Ga$_4$Al$_4$P$_5$As$_3$ in Pmm2, No. 25, pressurized to 4 GPa by DFT-r2SCAN → unit-cell parameter a 3.865 Å, b-axis length 7.731 Å, c lattice constant 10.90 Å, mass density 3.909 g/cm³, mean nearest-neighbor separation 2.351 Å, distance from arsenic to the closest atom in its first coordination shell 2.398 Å
Ga$_8$P$_7$Sb in I-42m, No. 121, -0.8% equibiaxial strain in (001) by DFT-HSE06 → unit-cell parameter a 5.496 Å, c lattice constant 22.30 Å, mass density 4.420 g/cm³, mean nearest-neighbor separation 2.376 Å, distance from antimony to the closest atom in its first coordination shell 2.556 Å, largest Sb–ligand distance in the first coordination shell 2.556 Å